Computed values

When tetragonal In$_{2}$Ra$_{3}$O$_{5}$F$_{2}$ [I4/mmm] is calculated with AFQMC on the volume (with the RPA's size correction), the bulk modulus by AFQMC is 84.4 GPa, the volume by AFQMC is 17.30 Å³ per atom and the correction by AFQMC to the volume is -1.1 %.
We ran AFQMC on the volume (with the RPA's size correction) on tetragonal Ga$_{2}$GeSe [I$\bar{4}$2d] and found that its bulk modulus by AFQMC is 69.5 GPa, its volume by AFQMC is 23.45 Å³ per atom and its correction by AFQMC to the volume is -1.2 %.